First-principles data

According to r2SCAN on HSE06 geometries, a zinc atom occupying an aluminum lattice site adjacent to a zinc atom occupying an aluminum lattice site (Zn_Al–Zn_Al) in α-Al2O3 (R-3c) (charge -1, spin 1/2, about C1 symmetry, nucleus: O with 2 Al at 1.86 to 1.96 Å and 2 Zn at 1.96 to 2.08 Å, with the most spin) (remark: HSE06, which gave the structure, may spread the hole too far; in a test radical the isotropic part was over 25% off the all-electron value) has a Fermi contact hyperfine coupling a_iso of ¹⁷O of -49.8 MHz and an anisotropic part b of the ¹⁷O hyperfine interaction (A∥ = a_iso + 2b) of -59.8 MHz.
According to HISS, a sulfur atom occupying an oxygen lattice site (S_O) in monoclinic Ga2O3 (O site surrounded by 3 Ga atoms averaging 1.91 Å away, m_tot(q = +4) = 0 μB, m_tot(q = +3) = 1 μB, q = +4 not in its ground-state configuration) (remark: it has rearranged away from the named sites; the same atoms are lower as another defect; a lower electronic state was found; one charge is never the lowest (negative U); one vibration describes it poorly; from an extrapolated curve; such values missed their lab check) has a Huang–Rhys factor in charge state +3, starting from the geometry of charge state +4 of 84.
At the optB88-vdW//rev-vdW-DF2 level, AlH3F* → AlH3* + F* on Al/Ru-terminated RuAl(110) (remark: the same calculation in rev-vdW-DF2 missed its lab check; the top lies below the separated reactants or products) shows a forward activation barrier from the adsorbed reactant of 0.48 eV.
At the r2SCAN level, an In atom (bonded to 5 O at 2.06 to 2.32 Å) in amorphous In-Ga oxide (In:Ga = 1:2) (defect-free, quenched sample 3) (remark: such values missed their lab check, which had only other elements; a learned potential made the glass) shows a ¹¹⁵In nuclear quadrupole coupling constant (C_Q) of -130 MHz and a quadrupolar asymmetry parameter η_Q of 0.89.
According to r2SCAN, a native phosphorus interstitial (P_i) in ZB InP (charge +3, Td symmetry, atom: the defect's P, with 4 P as neighbours) (remark: further local modes may be missing; may depend on the cell's size and k-points) has a largest eigenvalue of the on-site force-constant matrix (all other atoms held fixed) of 6.88 eV/Å², an on-site force constant along the intermediate principal axis (all other atoms fixed) of 6.73 eV/Å² and a self-force constant along the softest principal axis with the rest of the lattice frozen of 6.69 eV/Å².
According to HSE06, F on O's site next to Ge on La's site in hexagonal La2O3 (P-3m1) (charge -1, spin 1/2, on the O site with 4 La at a mean 2.39 Å, about C1 symmetry, nucleus: O with 1 Ge at 1.93 Å and 3 La at 2.37 to 2.56 Å, 1.93 Å from the atom with the most spin) (remark: this charge is never the stable one) has a Fermi contact hyperfine coupling a_iso of ¹⁷O of -8.31 MHz, an anisotropic part b of the ¹⁷O hyperfine interaction (A∥ = a_iso + 2b) of -10.3 MHz, a quadrupolar coupling constant χ of oxygen-17 of -2.67 MHz, an electric field gradient asymmetry parameter of 0.45, a site spin magnetisation (Voronoi-cell integration) of 0.073 electrons and a l = 0 projected spin population in the atom's PAW sphere of 0.001 electrons.
According to HSE06 on r2SCAN geometries, a Ga atom (bonded to 4 O; 2.29 Å from the defect) at interstitial H (charge -1; as H on metal; nearest metals Ga at 1.6 Å, Ga at 2.3 Å, Ga at 2.6 Å, Ga at 3.0 Å and Ga at 3.2 Å) in a-GaZnO (Ga:Zn = 5:1) (remark: such values missed their lab check; a learned potential made the glass; usually not the lowest form at this charge) has a NQCC C_Q for Ga-71 of -13.2 MHz.
According to r2SCAN+rVV10, a vacuum-separated HfO2 (111) slab containing 6 cation layers and constructed from the monoclinic structure (space group P21/c) (bare, doped with 2 N for O and 1 O vacancy per 49 Å² cell, dopants in the middle layers) (remark: not checked against measurements) has a dissolution energy of N from NH3 with formation of H2O of 3.405 eV per N and an absolute difference in vacuum-level step between the doped and undoped films of 0.02 eV.